Q: What does VASP (PBEsol) with Borisov's relation give for Ag–0.08% Cu with a grain size of 40 nm and Σ5(310) grain boundaries?
A: The Ea of silver at the coverage reached on annealing is 0.328 eV, the intragranular solute content Xg is 0.069 at% and the ΔE_seg is -0.227 eV.

Q: What does VASP (PBEsol) with Borisov's relation give for Ag–0.6% Sn with a grain size of 25 nm and Σ5(310) grain boundaries?
A: The Ea of silver at the coverage reached on annealing is 0.335 eV, the intragranular solute content Xg is 0.546 at% and the ΔE_seg is -0.178 eV.

Q: What does our DFT code (PBE) with saddles give for Ag–0.18% S with a grain size of 80 nm and Σ5(310) grain boundaries?
A: The Ea of silver at the coverage reached on annealing is 0.382 eV, the intragranular solute content Xg is 0.018 at% and the ΔE_seg is -0.742 eV.